Computed values

| Formula | Case | Functional | Remark | Lowest unoccupied eigenvalue of the reacted slab, referenced to the vacuum level, with no gas-phase products present [eV] |
|---|---|---|---|---|
| Si(100)-(2×1):H with one H per dimer atom | etch step (*Si)2(*SiH)SiH + NF2(g) → (*Si)2(*SiH)Si• + NHF2(g) (NF2• taking H), 1.18 nm² cell | r2SCAN+rVV10 | its k-points omit Γ, so the gap may be too wide | -3.97 |